Calculated properties

4H-silicon carbide, B–N complex (B_C–N_C), 4H polytype, charge +1, spin 1/2, on the hexagonal site of C and the quasi-cubic site of C, about C1 symmetry, nucleus: C with 4 Si at 1.88 to 1.93 Å, 3.06 Å from the atom with the most spin by PBEsol on HSE06 geometries -> carbon-13 contact hyperfine coupling 9.56 MHz, ¹³C anisotropic hyperfine parameter b (A∥ = a + 2b) 8.65 MHz, net spin within the atom's Voronoi cell 0.081 electrons